First-principles data

- tetragonal (P42/nmc) ZrO2 with Ge on 6.25% of the cation sites, clamped to the polar phase's (111) plane at -3% biaxial strain, in its own lowest orientation, one quasi-random Zr30Ge2O64 cell: LDA (remark: not checked against measurements) orientationally averaged ε∞ 5.43
- monoclinic (P21/c) ZrO2 with Ti on 12.5% of the cation sites, stress-free, one quasi-random Zr28Ti4O64 cell: LDA (remark: not checked against measurements) orientationally averaged ε∞ 5.56
- tetragonal P42/nmc HfO₂ with Sc and Nb substituting 6.25% and 6.25% of the cations, respectively, fully relaxed, single Hf₂₈Sc₂Nb₂O₆₄ SQS: r²SCAN+rVV10 (remark: not checked against measurements; the tetragonal cell is distorted, and is tetragonal only on average; the cell is held, and may deform if free) orientationally averaged ε∞ 4.83
- Pb-doped tetragonal (P42/nmc) ZrO₂ with Pb on 6.25% of cation sites and compensating vacancies on 3.12% of O sites, fully relaxed, single Zr₃₀Pb₂O₆₂ SQS: LDA (remark: not checked against measurements) orientationally averaged ε∞ 5.70
- tetragonal (P42/nmc) ZrO2 with Si on 6.25% of the cation sites, clamped to the polar phase's (111) plane at +2% biaxial strain, in its own lowest orientation, one quasi-random Zr30Si2O64 cell: PBEsol (remark: not checked against measurements; the tetragonal cell is distorted, and is tetragonal only on average) orientationally averaged ε∞ 5.37
- tetragonal (P42/nmc) ZrO2 with Si on 6.25% of the cation sites and Sn on 6.25% of the cation sites, stress-free, one quasi-random Zr28Si2Sn2O64 cell: r2SCAN (remark: not checked against measurements; the tetragonal cell is distorted, and is tetragonal only on average; the cell is held, and may deform if free) orientationally averaged ε∞ 4.89
- monoclinic (P21/c) ZrO2 with Gd on 6.25% of the cation sites and compensating vacancies on 1.56% of the O sites, stress-free, one quasi-random Zr30Gd2O63 cell: HSE06 (remark: not checked against measurements) orientationally averaged ε∞ 4.44
- vacancy-compensated Eu-doped Pca2₁ Hf₀.₅Zr₀.₅O₂, Eu on 18.8% of cation sites and vacancies on 4.69% of O sites, fully relaxed, single Hf₁₃Zr₁₃Eu₆O₆₁ SQS: PBEsol (remark: not checked against measurements; the polar phase is strongly distorted; a more distorted form of the stress-free polar phase is lower) orientationally averaged ε∞ 5.11
- t-phase ZrO₂ (P42/nmc) with 12.5 cation % Al filled layer by layer into adjacent cation planes stacked along [010] of the polar phase and compensating vacancies at 3.12% of the O positions, fully relaxed Zr₂₈Al₄O₆₂ supercell: r2SCAN (remark: not checked against measurements) orientationally averaged ε∞ 4.84
- Ce-doped tetragonal HfO₂ (P42/nmc) with 6.25% of the cation sites substituted, polar-phase (111) in-plane lattice, ε∥ = -1%, this phase in its lowest-energy epitaxial orientation, single quasirandom Hf₃₀Ce₂O₆₄ supercell: r²SCAN+rVV10 (remark: not checked against measurements; the tetragonal cell is distorted, and is tetragonal only on average) orientationally averaged ε∞ 4.68
- tetragonal Hf₀.₅Zr₀.₅O₂ in P42/nmc with La at 6.25% and Ga at 6.25% of the cation sites and O vacancies at 3.12% of the O sites for charge neutrality, fully relaxed, single Hf₁₄Zr₁₄La₂Ga₂O₆₂ SQS: LDA (remark: not checked against measurements; the tetragonal cell is distorted, and is tetragonal only on average; the cell is held, and may deform if free) orientationally averaged ε∞ 5.24
- tetragonal P42/nmc Hf₀.₅Zr₀.₅O₂ with Sc and Nb substituting 12.5% and 12.5% of the cations, respectively, fully relaxed, single Hf₁₂Zr₁₂Sc₄Nb₄O₆₄ SQS: HSE06 (remark: not checked against measurements; the tetragonal cell is distorted, and is tetragonal only on average) orientationally averaged ε∞ 4.64